Calculations on C14 Laves phase YRe2 (relaxed using the r2SCAN functional) with PBEsol yield an average Fermi velocity of 4.10 ×10⁵ m/s.

Calculations on Au1 Sn1 Y1 [P63mc, #186] (relaxed using the r2SCAN functional) with r²SCAN + SOC yield an average Fermi velocity of 5.29 ×10⁵ m/s.

With r²SCAN + SOC, we obtain for Pt2 Sc1 Si1 [Cmcm, #63] (r²SCAN geometry, a < c < b setting) an average Fermi velocity of 5.93 ×10⁵ m/s.

Calculations on Cu4 Ge4 Sc3 [Immm, #71] (r2SCAN-relaxed structure, a < b < c) with PBEsol yield an average Fermi velocity of 5.57 ×10⁵ m/s.

With r²SCAN + SOC, we obtain for Pd4 S1 [P-421c, #114] (relaxed using the r2SCAN functional) an average Fermi velocity of 2.93 ×10⁵ m/s.

Calculations on Nb1 O1 [Pm-3m, #221] (relaxed using the r2SCAN functional) with PBEsol yield an average Fermi velocity of 6.23 ×10⁵ m/s.

Calculations on Cu4 Ge2 Hf3 [P-62m, #189] (relaxed using the r2SCAN functional) with PBEsol yield an average Fermi velocity of 3.19 ×10⁵ m/s.

Calculations on La1 Ni1 Sn2 [Cmcm, #63] (r²SCAN geometry, a < c < b setting) with LAK yield an average Fermi velocity of 6.03 ×10⁵ m/s.

With r2SCAN, we obtain for D8m V5Si3 (relaxed using the r2SCAN functional) an average Fermi velocity of 2.18 ×10⁵ m/s.

Calculations on Cu2 Mo3 Se4 [P-1, #2] (r2SCAN-relaxed structure, a < b < c) with LAK yield an average Fermi velocity of 1.73 ×10⁵ m/s.

With r2SCAN, we obtain for BaGe [Cmcm] (r2SCAN structure, axes c < a < b) an average Fermi velocity of 4.94 ×10⁵ m/s.

With r2SCAN, we obtain for Ni2 Se1 Ta1 Te1 [Pnma, #62] (relaxed using the r2SCAN functional, b the shortest axis and c the longest) (remark: without dispersion, so weakly bound layers or chains may lie too far apart) an average Fermi velocity of 3.63 ×10⁵ m/s.

With LAK, we obtain for ThCr2Si2-type BaRu2As2 (relaxed using the r2SCAN functional) an average Fermi velocity of 4.90 ×10⁵ m/s.

Calculations on Ca2 Ge1 Pd2 [Fdd2, #43] (r²SCAN geometry, c < a < b setting) with LAK yield an average Fermi velocity of 3.60 ×10⁵ m/s.

Calculations on YRu2P2 [I4/mmm] (r2SCAN structure) with r²SCAN + SOC yield an average Fermi velocity of 6.03 ×10⁵ m/s.

With LAK, we obtain for Lu1 Ni1 Pb1 [P-62m, #189] (relaxed using the r2SCAN functional) an average Fermi velocity of 5.23 ×10⁵ m/s.